| compound | symmetry | system | method | remark | surface energy [J/m2] | experimental value |
|---|---|---|---|---|---|---|
| intermetallic ThNi2 | P6/mmm, no. 191 | (10-12) slab, non-spin-polarized | DFT-PBE | - | 1.44 | - |
| CoIrCl6 (cobalt iridium chloride) | C2/c, no. 15 | (13-1) slab, non-spin-polarized | r2SCAN+rVV10 | may be polar | 0.73 | - |
| cerium diphosphide | P2_1/c, no. 14 | (001) slab | r2SCAN+rVV10 | perhaps lowered by a distortion | 1.07 | - |
| wurtzite copper hydride | - | (21-30) slab | r2SCAN+rVV10 | - | 0.75 | - |
| wurtzite silicon carbide | - | (21-30) slab | r2SCAN+rVV10 | - | 3.07 | SiC (hexagonal, P63mc): mean surface energy = 3 J/m² |
| ZrAu2Hg | Fm-3m | (211) surface | DFT-r2SCAN | - | 1.21 | - |
| intermetallic LuNi4Sn | F-43m, no. 216 | (100) slab, non-spin-polarized | DFT-PBE | - | 1.51 | - |
| intermetallic KLaIr4Ga4 | P4/mmm, no. 123 | (001) slab, same orientation, cut at a different position | DFT-PBE | - | 0.55 | - |